Computed values

wurtzite aluminum nitride [P6<sub>3</sub>mc], Zr<sub>Al</sub>–Zn<sub>Al</sub> complex, charge -1, spin 1/2, about Cs symmetry, nucleus: Al with 4 N at 1.87 to 1.88 Å, 2.95 Å from the atom with the most spin, mean of 2 alike by DD-PBE0 on HSE06 geometries (remark: the isotropic part lacks core polarization) → isotropic ²⁷Al hyperfine coupling a 13.9 MHz, axial ²⁷Al hyperfine coupling b (A∥ = a + 2b) 0.56 MHz